Simulation summary

Within r²SCAN, Ga substituting for B (Ga_B) in tetragonal SrB2C2 (I4/mcm, tetragonal) (1-in-16 replacement) is found to have an a-axis length of 5.475 Å, a unit cell dimension c of 8.158 Å, a ⟨d_NN⟩ (dopant site, 3-fold coordination) of 1.843 Å and a ΔV/V (per-atom volumes) of 3.167 %.

Within r²SCAN, In substituting for Sb (In_Sb) in C1b MnRhSb (1-in-8 replacement) is found to have an a-axis length of 6.109 Å, a ⟨d_NN⟩ (dopant site, 4-fold coordination) of 2.685 Å and a ΔV/V (per-atom volumes) of 0.429 %.

orthorhombic La2RhSn4 (Amm2, orthorhombic) was studied in r²SCAN, where its a-axis length equals 4.582 Å, its lattice parameter b equals 4.626 Å, its unit cell dimension c equals 17.88 Å, its density equals 7.499 g/cc, its mean distance to the closest neighbouring atom equals 2.875 Å and its min. internuclear distance equals 2.576 Å.

B20 cobalt monosilicide (P213, cubic) was studied in GGA-PBEsol, where its a-axis length equals 4.386 Å. In the lab, CoSi (P213) shows a = 4.44 Å (FeSi type (B20)).